formula  space group  theory  result
V6Ge2B  P-62m  DFT (r2SCAN)  V 3d projected DOS at the Fermi level (states/eV per V atom) 0.78; Ge 4s projected DOS at the Fermi level (states/eV per Ge atom) 0.008; Ge 4p projected DOS at the Fermi level (states/eV per Ge atom) 0.12; B 2p projected DOS at the Fermi level (states/eV per B atom) 0.065
FeNiGe4  I4/mcm  DFT (r2SCAN)  reflectance at 450 nm 55 %; reflectance at 550 nm 56 %; reflectance at 633 nm 58 %; reflectance at 650 nm 59 %
K2Tl3Br5  C2/m  r2SCAN+rVV10  effective electron mass in the b direction 0.54 m₀; electron effective mass along c 1.1 m₀; effective mass of electrons normal to the (100) plane 9.1 m₀
Cs2KUSe4  P2/m  r2SCAN+rVV10 shifted to the HSE06 gap  theoretical absorption edge offset above Eg 0.28 eV; threshold energy for direct absorption of 10 per micrometer 2.53 eV; direct optical absorption coefficient α at λ = 589 nm 1.8 per μm; ideal solar conversion efficiency of a 0.5 micron thick PV cell without phonon-assisted absorption 19.1 %
RhPt5In2  Pbam  DFT (r2SCAN)  hyperbolic window width 0.00 eV; average interband contribution to Im(ε) in the 800–2500 nm range 31
Ca3Pd6Bi5  Immm  DFT (r2SCAN)  interband contribution to ε2 at 0.5 eV 48; interband contribution to ε2 at 0.75 eV 39; interband contribution to ε2 at 1 eV 35; interband contribution to ε2 at 1.25 eV 28; interband contribution to ε2 at 1.5 eV 22; interband contribution to ε2 at 2 eV 11
C10H20N6NiO8S2  P-1  r2SCAN+rVV10  energy separation ΔE to the next valence band 0.22 eV
Li5Ca9(BO3)7F2  P1  DFT (r2SCAN)  mean Bader atomic volume of lithium 3.1 Å^3; mean Bader atomic volume of calcium 11.8 Å^3; mean Bader atomic volume of boron 1.6 Å^3; mean Bader atomic volume of oxygen 16.4 Å^3; mean Bader atomic volume of fluorine 15.7 Å^3
Pt6Cu5Ge  Cmmm  DFT (r2SCAN)  Bader partial charge averaged over Pt sites -0.47 e; Bader partial charge averaged over Cu sites 0.40 e; Bader partial charge averaged over Ge sites 0.82 e
CsSrGaS3  Cmcm  r2SCAN+rVV10  first-neighbor distance r(Ga–S) 2.22 Å; first-neighbor distance r(Sr–S) 2.95 Å; first-neighbor distance r(Cs–S) 3.56 Å
Ti12CuIn3  P4/mmm  DFT (r2SCAN)  logarithmic volume derivative of the magnetic moment 1.70; inverse volume compressibility 103 GPa
ZnF2 (zinc(II) fluoride)  Pa-3  DFT (r2SCAN)  principal component of the electric field gradient at the zinc site 3.75 ×10²¹ V/m²; quadrupole asymmetry parameter for zinc 0.00; magnitude of CQ(Zn) 11.1 MHz; maximum zinc nuclear quadrupole resonance (NQR) frequency 3.32 MHz; principal component of the electric field gradient at the fluorine site -8.38 ×10²¹ V/m²; quadrupole asymmetry parameter for fluorine 0.00